Computed values

crystal & symmetry & system & method & remark & result \\
\hline
Cu2FeO4 & Imma & (001) surface & r2SCAN+U+rVV10 & may be polar & specific surface energy 1.20 J/m² \\
LiMgZr & P4/nmm & - & r2SCAN meta-GGA & - & net magnetic moment μ 0.00 μB per atom \\